First-principles data

Q: What does HSE06//r2SCAN+rVV10 give for GaN(101̄0) carrying 2.0 × 10¹⁴ HF cm⁻² on a termination of one NH₂ per top Ga and one H per top N (surface area of 0.99 nm² per cell)?
A: The ΔE_vac vs. the unmodified surface (referenced to the potential deep in the slab) is 0.27 eV.

Q: What does rev-vdW-DF2//r2SCAN+rVV10 give for the reconstructed clean β-Si₃N₄(0001) surface after replacement of 2.0 N atoms per nm² with 3 Br each (surface area of 1.50 nm² per cell) (remark: a rebuilt layer, which a real surface needn't reach)?
A: The ΔE_vac vs. the unmodified surface (referenced to the potential deep in the slab) is 0.18 eV.